Calculated properties

* LaTaNbIr2 (I-4m2): r²SCAN energy of formation -0.7 eV/atom